{"compound": "Heusler Pd2HfAl", "space_group": "Fm-3m", "method": "r2SCAN", "modulus of rigidity (G) [GPa]": 22, "elastic modulus (E) [GPa]": 63}
{"compound": "Gd24Ga7AlO48", "space_group": "Cm", "method": "r2SCAN", "calculated density [g/cm^3]": 7.59, "E_hull (compound itself excluded from the hull) [meV/atom]": 2, "cohesive energy of the solid [eV atom⁻¹]": 6.59}
{"compound": "Cu7Au3", "space_group": "C2/m", "method": "r2SCAN", "calculated density [g/cm^3]": 12.89, "E_hull (compound itself excluded from the hull) [meV/atom]": 6, "cohesive energy of the solid [eV atom⁻¹]": 3.78, "total density of states (TDOS) at EF [per eV per atom]": 0.27}
{"compound": "Sr17Cu18AuP18", "space_group": "C2", "method": "HSE06", "calculated electronic band gap [eV]": 0.00}
{"compound": "La2Au", "space_group": "Pnma", "system": "(001) surface", "method": "r2SCAN", "vacuum work function [eV]": 2.58}
{"compound": "CaNd5Mg3", "space_group": "P63/mcm", "method": "r2SCAN", "volume [Å³/atom]": 32.3}
{"compound": "cubic Laves phase LaAl2", "system": "(111)-oriented surface", "method": "r²SCAN+rVV10", "surface energy per unit area [J/m^2]": 1.32}
{"compound": "Nb5Ga3", "space_group": "I4/mcm", "method": "r2SCAN", "calculated electronic band gap [eV]": 0.00, "observed": "band gap = 0 eV (tetragonal, a metal, no gap)"}